Computed values

Zr3HfSi2Ge2 [No. 6]
functional: PET-MAD-S 1.6 (machine-learned potential)
mean atomic volume: 18.0 Å3/atom

tantalum titanium silicide TaTi3Si4 [No. 47]
functional: DFT (PBEsol)
electronic density of states near the Fermi level (within about 0.2 eV): 0.599 states/eV per atom

yttrium gallium aluminum nitride YGaAl2N4 [No. 12], +1% uniaxial strain along [100]
functional: PET-MAD-S 1.6 (machine-learned potential)
energy difference ΔE with respect to the unstrained lattice: 1.263 meV atom⁻¹
longitudinal stress in uniaxial tension (+) or compression (−): 3.995 GPa

Na6S5O [No. 143], +2% uniaxial strain along [1-100]
functional: DFT (PBEsol)
calculated Eg: 0.88 eV